DFT results

formula & symmetry & theory & maximum altermagnetic spin splitting [eV] & average altermagnetic spin splitting [eV] \\
\hline
monoclinic Fe₂O(AsO₄) & C2/c, monoclinic & r²SCAN+U & 0.41 & 0.088 \\